Computed values

formula	space group	case	theory	remark	result
(101) Au$_3$Mg$_5$ surface	I4/mcm, #140	11.9 Å film	r2SCAN+SOC	-	work function 3.85 eV
Ga$_7$InP$_6$As$_2$	Cm, #8	Al-for-Ga substitution (site 4 of 7), 14.3% Al	HSE06 hybrid DFT	-	a-axis length 25.85 Å; lattice parameter b 3.941 Å; cell parameter along the c axis 6.829 Å; average nearest-neighbor distance at the 4-coordinate dopant site 2.390 Å; change in cell volume per atom 0.050 %
Rb2IrO2F4	C2/m	(110) surface, 20.7 Å film	DFT-LDA	doubtful: it includes the strain energy of another functional's geometry	surface energy 0.37 J m-2
FeCrAs	P$\bar{6}$2m, #189	Nb-for-Cr substitution, 1 in 9	optPBE-vdW	not the ground state; doubtful: it includes the strain energy of another functional's geometry	substitution energy -1.13 eV
ordered Sn$_{0.5}$Ge$_{0.5}$Se	-	neutral Sn vacancy (site 2 of 2) in a sheet, 32-atom cell	vdW-DF-cx	-	theoretical maximum bandgap in the neighbourhood of the Fermi energy 0.830 eV; theoretical electronic gap between occupied and empty levels 0.000 eV
(100) Mo$_2$WGe$_4$Si$_2$ surface	Fmm2, #42	9.2 Å film	DFT (PBEsol)	-	DOS within ~0.2 eV of E$_F$ 0.619 states/eV per atom
KICl2	P63/mmc	-	DFT (PBEsol)	-	elastic constant C$_{44}$ -0.24 GPa
stannite SnHgCu$_2$Te$_4$	-	Re-for-Hg substitution, 1 in 4	r2SCAN+D3(BJ)	-	substitution energy 2.85 eV
Sn$_4$VS$_5$Se$_5$	P3m1, #156	neutral Sn vacancy (site 3 of 4), 45-atom cell, from the pure elements	r2SCAN+D3(BJ)	doubtful: it includes the strain energy of another functional's geometry	formation enthalpy 5.18 eV
IGZO	R3m, #160	Hf-for-Zn substitution, 1 in 4	r2SCAN meta-GGA	-	a-axis length 3.349 Å; cell parameter along the c axis 26.43 Å; average nearest-neighbor distance at the 4-coordinate dopant site 1.985 Å; change in cell volume per atom 4.976 %
Sn$_2$Pd$_3$Au$_2$	C2/m, #12	-	OFR2	doubtful: it includes the strain energy of another functional's geometry	formation energy per atom -0.31 eV atom⁻¹
Al$_8$N$_4$AsP$_3$	Cm, #8	-	DFT (PBEsol)	-	volume per atom 14.8 Å³ per atom
(010) RuCa$_2$Si$_2$ surface	C2/m, #12	6.4 Å film	DFT (PBEsol)	-	surface energy 1.35 J m-2
(001) Co$_4$HfGe$_6$ surface	I$\bar{4}$2m, #121	12.8 Å film	GAM	-	theoretical bandgap 0.00 eV
Ni6InSn	P-6m2	-	HSEsol	-	DOS within ~0.4 eV of E$_F$ 0.538 states/eV per atom
(010) InTlF$_3$ surface	C2/m, #12	8.7 Å film	r2SCAN meta-GGA	-	electron affinity 3.14 eV
RhCoCa$_3$O$_6$	R$\bar{3}$c, #167	neutral Ca-on-Co antisite, 44-atom cell	r2SCAN meta-GGA	doubtful: the run may have ended in a false, metastable or unconverged electronic or spin state	DOS within ~0.4 eV of E$_F$ 0.367 states/eV per atom; spin polarization P close to the Fermi level -69.67 %
(010) HgBa$_2$O$_2$Br$_2$ surface	C2/m, #12	4.2 Å film	r2SCAN meta-GGA	-	surface energy 0.40 J m-2
Pd$_4$CaP$_2$	P4$_2$/mnm, #136	-	rev-vdW-DF2	-	DOS within ~0.4 eV of E$_F$ 0.515 states/eV per atom
ReMo$_3$TaS$_{10}$	-	In-for-Mo substitution (site 3 of 3) in a sheet, 1 in 6	HISS	doubtful: a hybrid seldom loses a moment, so this one has probably kept a false state from its start	theoretical maximum bandgap in the neighbourhood of the Fermi energy 0.444 eV; theoretical electronic gap between occupied and empty levels 0.000 eV; net spin magnetic moment per cell 0.000 μB; highest spin magnetic moment among all atomic sites 0.542 μB
NbO2	P21/c	(001) surface, 5.1 Å film	r2SCAN meta-GGA	-	ionization potential (IP) 5.05 eV
(11$\bar{2}$0) Al$_4$InP$_3$Sb$_2$ surface	R3m, #160	4.1 Å film	HSE06 hybrid DFT	-	electron affinity 3.47 eV
Y2Au3Zn4Al	C222	-	SG4	-	DOS within ~0.4 eV of E$_F$ 0.470 states/eV per atom
TaLaCa$_2$O$_6$	C2/m, #12	-	r2SCAN meta-GGA	-	electron effective mass m* 0.81 m_e